Calculated properties

Crystal  Symmetry  Theory  Remark  Result
tetragonal O$_{6}$ScSr$_{2}$Ta  P4/mmm  r²SCAN  -  formation enthalpy -3.46 eV per atom
rhombohedral AlCoFe$_{3}$Zr  R3m  PET-OMat-S (machine-learned potential)  not the ground state  shear modulus (VRH average) 72.94 GPa; Hill Young's modulus E$_{H}$ 178.7 GPa; C$_{11}$ 198.3 GPa; C$_{12}$ 38.99 GPa; C$_{13}$ 66.90 GPa; C$_{33}$ 242.9 GPa